{"formula": "Ta2RuFe3", "sg": "P63/mmc", "case": "(10-10) surface, 8.2 Å film", "xc": "MACE-MPA-0 (machine-learned potential)", "surface energy [J/m2]": 2.5}